{"compound": "H interstitial in low-density amorphous InGaZnO4 (5.53 g/cm³)", "system": "simulation cell of 168 atoms, sample ID 5", "method": "r²SCAN + transition-state theory", "remark": "a learned potential made the glass; the activation energy is too high, to judge by measurements", "log₁₀ D_q (cm² s⁻¹), q = +1, at 100 °C": -20.4}
{"compound": "corundum (alumina)", "system": "complex of an oxygen-site vacancy and substitutional hafnium on the aluminum site (V(O)–Hf(Al)), charge -1, spin 1, about C1 symmetry, nucleus: Al with 5 O at 1.83 to 2.07 Å, 2.65 Å from the atom with the most spin, mean of 2 alike", "method": "DD-PBE0 on HSE06 geometries", "remark": "the ground state is unsure; the isotropic part lacks core polarization", "a_iso(²⁷Al) [MHz]": 150, "²⁷Al anisotropic hyperfine constant b (A∥ = a + 2b) [MHz]": 8.61}
{"compound": "an O vacancy with added H near the interface of amorphous HfO2 on amorphous Al2O3", "system": "0.9 Å into the amorphous Al2O3 from interface 1", "method": "r²SCAN", "remark": "one site in one model; a lower structure may be missing; the passivant doesn't stay bonded at the defect; a nearby site is lower; a lower state of another sort isn't counted; includes a wider rearrangement of the stack; its depth differs with its charge; not checked against measurements", "binding energy E_b referenced to an isolated H atom, positive for a bound state, for the Fermi level at the valence band maximum of amorphous HfO2 [eV]": 4.13}
{"compound": "Al(N(CH3)2)2(Me-amd) adsorbed on Al-terminated NiAl(100)", "system": "Me-amd: N,N'-dimethylacetamidinate", "method": "detailed balance with unit sticking on RPBE//rev-vdW-DF2", "remark": "the same calculation in rev-vdW-DF2 missed its lab check on binding energies", "log10 of the rate constant for desorption in s⁻¹ at 200 °C": 7.2, "log10 of the rate constant for desorption in s⁻¹ at 300 °C": 10.0, "log10 of the rate constant for desorption in s⁻¹ at 400 °C": 11.9}
{"compound": "amorphous In-Ga-Zn-O (In:Ga:Zn = 1:3:2)", "system": "O atom (bonded to 1 Ga and 3 Zn; 2.91 Å from the defect) at an O vacancy holding two H (charge 0; as two H on metals; the missing O was bonded to 1 Ga and 3 Zn; nearest metals Zn at 1.7 Å, Zn at 2.0 Å, Ga at 2.3 Å, Zn at 2.9 Å and Ga at 3.2 Å)", "method": "LAK on r²SCAN geometries", "remark": "such values missed their lab check; a learned potential made the glass; the sign means little, as η is near 1", "¹⁷O C_Q [MHz]": -2.67}
{"compound": "OsAl", "space_group": "Pm-3m", "system": "free-standing 0.42 nm thick (110) film, 2 atomic layers, 300 K, current along [001]", "method": "RPBE on rescaled r²SCAN geometries", "remark": "not checked against measurements", "ballistic conductance per width G/W at -0.2 eV relative to the Fermi level [G₀/nm]": 8.12, "ballistic conductance per width G/W at -0.1 eV relative to the Fermi level [G₀/nm]": 8.27, "ballistic conductance per width G/W at +0.1 eV relative to the Fermi level [G₀/nm]": 8.15, "ballistic conductance per width G/W at +0.2 eV relative to the Fermi level [G₀/nm]": 7.40}
{"compound": "reaction CCHCHCHCC* + O* → CCCHCHCC* + OH* on the Rh(100) surface", "method": "rev-vdW-DF2", "remark": "this method missed its lab check", "reaction barrier referenced to the separately adsorbed reactants [eV]": 1.50}
{"compound": "Ti substituting for Al at the coincidence interface of RuAl(110) with Ti-terminated TiN(111)", "system": "1.64 nm² of interface per solute atom, surface cell ratio 13:21, relative rotation 11.3°, residual TiN strain 1.7% / -1.2%", "method": "GGA-PBEsol", "remark": "not checked against measurements; an idealized interface, with no sites tried inside the TiN", "minimum segregation energy over all sites, relative to a substitutional site in bulk RuAl (negative if bound) [eV]": 0.02}
{"compound": "the gas-phase oxidative addition Ir(C2H4)Cp + HBr → IrH(C2H4)CpBr", "method": "ωB97X-D3(BJ)", "Hirshfeld charge on Ir in the product [e]": 0.18}
{"compound": "ZrSi2 grown by thermal ALD on Si-terminated ZrSi2(021) (indexed with c < a < b) from ZrCl4 and Si2H6 in sequence", "system": "doses: 10 Pa for 2 s then 100 Pa for 10 s, with 5 s purges", "method": "a mean-field microkinetic model on rev-vdW-DF2 (worse than guessing on published processes)", "remark": "this model missed its lab check; some by-products' volatility is assumed; whether it grows is reversed if a metal atom can join or leave the film with one halogen; no growth of ZrSi2; that may be false, as this functional puts deposition too far uphill", "net Si loading per cycle at T = 400 °C [atoms/nm²]": 0.27, "net Zr loading per cycle at T = 400 °C [atoms/nm²]": 0.13}
{"compound": "amorphous InGaO_x (In/Ga = 1/5)", "system": "O atom (bonded to 3 Ga; 3.85 Å from the defect) at interstitial H (charge -1; as a hydroxyl; nearest metals Ga at 2.3 Å, Ga at 2.6 Å, In at 2.7 Å, Ga at 2.8 Å and Ga at 3.1 Å)", "method": "LAK on r²SCAN geometries", "remark": "such values missed their lab check; a learned potential made the glass; metals trap two of the electrons, and in HSE06 such forms are almost never as stable as charge +1", "¹⁷O C_Q [MHz]": 4.31}
{"compound": "single In adatom at a square-microfacet (A-type) step on the Hf(0001) surface", "method": "transition-state theory on PBEsol", "remark": "the same calculation in r2SCAN+rVV10 missed its lab check on barriers", "terrace site-to-site jump frequency per path at 25 °C [s⁻¹]": 1.4e+10, "terrace site-to-site jump frequency per path at 100 °C [s⁻¹]": 3.8e+10}
{"compound": "amorphous InGaO_x (In/Ga = 2/1)", "system": "O atom (neighbours Ga at 1.86 Å (which has 4 O), In at 2.11 Å (5 O), In at 2.11 Å (6 O); 2.78 Å from the defect) at an O vacancy (charge +2; the missing O was bonded to 3 In and 1 Ga; nearest metals In at 2.4 Å, Ga at 2.5 Å, In at 2.5 Å, In at 2.6 Å and Ga at 3.3 Å)", "method": "LAK with a full core hole on r²SCAN geometries", "remark": "such values missed their lab check; a learned potential made the glass; includes a lasting rearrangement of the glass", "O K-edge XAS onset shift vs. the same atom in the defect-free structure [eV]": -0.21, "centre-of-gravity shift of the O K-edge absorption spectrum with respect to the same atom in the defect-free cell [eV]": 0.07}
{"compound": "gaseous Si(NMe2)2(NEtMe)", "system": "name: bis(dimethylamido)(ethylmethylamido)silicon", "method": "G0W0@ωB97X-D3(BJ)//ωB97X-D3(BJ)", "remark": "not checked against measurements", "binding energy of occupied level 25 counted down from the HOMO, degenerate levels counted once [eV]": 22.7, "binding energy of occupied level 26 counted down from the HOMO, degenerate levels counted once [eV]": 23.8, "binding energy of occupied level 27 counted down from the HOMO, degenerate levels counted once [eV]": 27.4, "binding energy of occupied level 28 counted down from the HOMO, degenerate levels counted once [eV]": 27.9}
{"compound": "bare Ru(0001)", "system": "Al atom (bonded to C and 2 Cl, and to 3 Ru of the surface) of intact adsorbed AlMeCl2, coverage 0.99 per nm²", "method": "RPBE ΔSCF on r²SCAN+rVV10 geometries", "remark": "its lab check passed, but had no case like this; its calibration, in a metal, may not carry over; at best metastable, as a reacted form is lower", "Al 2p3/2 binding energy (referenced to the Fermi level, calibrated to one measured line) [eV]": 73.07}
{"compound": "gallium-doped wurtzite Zn0.67Mg0.33O (8.33% of the cation sites) with 4.17% compensating cation vacancies", "system": "fully relaxed Zn26Mg16Ga4O48 supercell, one special quasi-random structure", "method": "r²SCAN+rVV10", "remark": "this method missed its lab check", "in-plane optical dielectric constant (perpendicular to c)": 3.58, "high-frequency dielectric constant parallel to the c axis": 3.64}
{"compound": "O at the coincidence-site interface formed by joining Cu(111) to Mo(110)", "system": "1 solute per 1.11 nm², 10:8 surface unit cell match, twist angle 5.3°, Mo strain 0.3% and -1.7%", "method": "RPBE", "remark": "the same calculation in r2SCAN missed its lab check; an idealized interface, with no sites tried inside the Mo; the conductor would break within itself first", "effect of solute on work of separation, per solute atom, Rice-Wang (positive = cohesion-enhancing, negative = embrittling), Cu-side fracture surface carrying the solute [eV]": -0.18}
{"compound": "cobalt", "space_group": "P63/mmc", "system": "unsupported (0001) film with a thickness of 0.79 nm, made, slab of 4 atomic layers, ordered Cl adlayer (9.6 atoms/nm²) on the top surface", "method": "GGA-PBEsol", "adsorbate height h_Cl measured from the film's topmost atom [Å]": 1.83, "minimum distance between adsorbed Cl and its nearest Co neighbor [Å]": 2.30}
{"compound": "gas-phase dissociation LaH(tBu)2 → LaH(tBu) + tBu", "method": "ωB97M-V//ωB97X-D3(BJ)", "remark": "not checked against measurements", "BDE(0 K) [eV]": 2.50}
{"compound": "amorphous InZnO_x (In/Zn = 1/2)", "system": "O atom (bonded to 1 In and 3 Zn; 3.82 Å from the defect) at an O vacancy (charge +2; the missing O was bonded to 2 In and 2 Zn; nearest metals Zn at 2.2 Å, Zn at 2.7 Å, In at 2.8 Å, In at 3.0 Å and Zn at 3.1 Å)", "method": "LAK on r²SCAN geometries", "remark": "such values missed their lab check; a learned potential made the glass", "¹⁷O C_Q [MHz]": -1.31}
{"compound": "scission of surface-bound Pt(CH3)2(CO) into surface-bound Pt(CH3)2 and CO on Pt(111)", "method": "optB88-vdW//rev-vdW-DF2", "remark": "the same calculation in rev-vdW-DF2 missed its lab check", "activation energy from the adsorbed reactant [eV]": 0.23}
{"compound": "MeOH adsorbed on bare anatase TiO2(001)", "system": "coverage 0.78 per nm², reacted: split into CH3O (on Ti) and H (on O), 1 O-H bond opened", "method": "r²SCAN+rVV10", "remark": "the real surface's reconstruction is left out; the surface is metastable, as it has a lower form; other products may be lower", "reactive adsorption energy from the gas (negative if exothermic) [eV]": -2.34}
{"compound": "gaseous GaO2", "system": "name: gallium dioxide", "method": "binary-encounter-Bethe (BEB) theory on Hartree-Fock orbitals with an ωB97M-V threshold", "remark": "not checked against measurements", "rate coefficient for ionization by electron impact (Maxwell–Boltzmann distribution, k_BT_e = 2 eV) [m³/s]": 1.2e-16, "rate coefficient for ionization by electron impact (Maxwell–Boltzmann distribution, k_BT_e = 3 eV) [m³/s]": 9.9e-16, "rate coefficient for ionization by electron impact (Maxwell–Boltzmann distribution, k_BT_e = 5 eV) [m³/s]": 6.6e-15}
{"compound": "c-boron arsenide", "system": "substitutional silver on the boron site (Ag(B))", "method": "r²SCAN", "remark": "this charge state isn't settled", "silver Bader net charge at a total defect charge of +1 [e]": -0.04}